First-principles data

With GGA-PBEsol, we obtain for BeIr4Si2 in Pnma, #62 a pressure derivative of the highest zone-centre vibrational frequency of 2.89 cm⁻¹ per GPa, a mode Grüneisen parameter γ_i for the highest zone-centre optical mode of 1.73, a dω/dP of the highest Raman-active mode of 3.04 cm⁻¹ per GPa, a minimum Grüneisen parameter of zone-center modes above 50 cm⁻¹ of 1.08, a bulk modulus under hydrostatic pressure of 280 GPa and a frequency of the highest optical mode at q = 0 neglecting LO–TO splitting of 466 1/cm.
Calculations on V4Mo2Si5 in Ibam with r²SCAN yield a pressure derivative of the highest zone-centre vibrational frequency of 3.52 cm⁻¹ per GPa, a mode Grüneisen parameter γ_i for the highest zone-centre optical mode of 1.48, a dω/dP of the highest Raman-active mode of 3.52 cm⁻¹ per GPa, a minimum Grüneisen parameter of zone-center modes above 50 cm⁻¹ of 0.53, a bulk modulus under hydrostatic pressure of 218 GPa and a frequency of the highest optical mode at q = 0 neglecting LO–TO splitting of 518 1/cm.